Calculated properties

| compound | space group | system | functional | result |
|---|---|---|---|---|
| Ba4BeO3Te2 | P63/mmc | - | r²SCAN | calculated Kane energy EP of the lowest direct interband transition 0.64 eV |
| tetragonal La₂O₂Te₂Zn | P-4m2, No. 115 | temperature: 300, grain: 20 | Boltzmann equation in r2SCAN | average lattice thermal conductivity at room temperature from the Boltzmann transport equation with r2SCAN 4.98 W/(m K); lowest directional κL at room temperature (r2SCAN, phonon BTE) 2.66 W/(m K); κL,max/κL,min at room temperature (r2SCAN, BTE) 2.31; r2SCAN Boltzmann-equation mean phonon linewidth relative to frequency at room temperature 1.8 %; off-diagonal fraction κOD/κL at room temperature (BTE, r2SCAN) 2 %; r2SCAN lattice thermal conductivity at room temperature for a grain size of 20 nm 2.3 W/(m K) |
| orthorhombic Cs₂Se₂Te | Imm2, No. 44 | gap: HSE06, wavelength: 589, thickness: 500 | r2SCAN+rVV10 with independent particles and HSE06's gap | ε∞ (IPA) 6.45 |
| monoclinic Bi₂ClI₅ | Cm, No. 8 | - | perturbation theory for the dielectric response (r2SCAN) | high-frequency relative permittivity used in polaron modelling 5.44 |
| tetragonal lithium tetrahydroberyllate | I-4, No. 82 | - | r2SCAN+rVV10 | mass density 0.69 g/cm3; formation energy with respect to competing phases 68 meV per atom; energy of cohesion 2.65 eV per atom |
| tetragonal Ca₂LiNTe | P4/mmm, No. 123 | - | r²SCAN | E_f -1.26 eV per atom |
| tetragonal BeGeOs | I4mm, No. 107 | - | PBEsol, at 300 K with vibrations | atomic volume at room temperature with phonon contributions (PBEsol) 12.13 A^3/atom |
| MgBeGeSe4 | I-4 | - | HSE06 | calculated smallest valence-to-conduction band separation at the same k-point 2.82 eV |
| hexagonal BeOs₃Y₂ | P6₃/mmc, No. 194 | - | r²SCAN | width of the hyperbolic energy window 0.00 eV; CIELAB chroma C*ab 5; lightness in CIE L*a*b* colour space 79; a* (+ red, − green) 5; yellowness (b*) 0.00; smallest eigenvalue of the plasma frequency tensor 2.80 eV |
| LaNi | Cmcm | element: Ni | r2SCAN, with a core hole | average Ni 2p3/2 core-electron binding energy (CEBE) in the core-hole approach 852.32 eV; span of 2p3/2 XPS binding energies over all nickel sites 0.00 eV |
| cubic CuIn₂ | Fm-3m, No. 225 | - | linear response in PBEsol | total EPC strength 0.31 |
| tetragonal SbYZr | I4/mmm, No. 139 | - | r2SCAN, from the optical spectrum | intraband plasma frequency 3.32 eV |
| trigonal CI₂Lu₂ | P-3m1, No. 164 | - | r2SCAN with spin-orbit coupling | r2SCAN spin splitting at the valence band maximum 0.000 meV; αR (VBM, r2SCAN) 0.00 eV Å; r²SCAN spin-splitting energy ΔE at the CBM 0.000 meV; Rashba coupling strength αR at the bottom of the conduction band in r2SCAN 0.00 eV Å; valley splitting Δv of the valence band edge at the r²SCAN level 0.000 meV |
| tetragonal BeCN₂ | I-4m2, No. 119 | gap: HSE06, wavelength: 589, thickness: 500 | an independent-particle absorption spectrum (r2SCAN, shifted to HSE06's gap) | calculated absorption onset relative to the band gap 0.98 eV; spread in the absorption edge across light polarizations 0.43 eV; α at λ = 589 nm 0.00 per μm; photovoltaic efficiency limit for an absorber thickness of 500 nm 0.0 % |
| Ca2Hg | Pnma | - | r²SCAN | volume per atom 31.2 A^3/atom |
| monoclinic Li₇Sn₃ | P2₁/m, No. 11 | - | r²SCAN | total magnetic moment per atom 0.00 μB per atom |